1. adsorbate-free Cu(111), surface Cu atom (bonded to 9 Cu, and to Al of the adsorbate; level with the adsorbate-free surface's top heavy atom; one of 2 alike) beside the adsorbed product of the step AlHMe2 → AlMe2* + H*, coverage = 1.14/nm2: r²SCAN ΔSCF on r²SCAN+rVV10 geometries (remark: its lab check passed, but had no case like this; the product may have lower forms) core-level Cu 2p3/2 binding energy (from the Fermi level, calibrated to one measured line) 932.69 eV, core-level Cu 2p3/2 binding-energy shift (relative to the substrate's own line) -0.12 eV, initial-state part of the Cu 2p3/2 shift (relative to the substrate's own line) -0.20 eV, final-state (screening) part of the Cu 2p3/2 shift (relative to the substrate's own line) 0.08 eV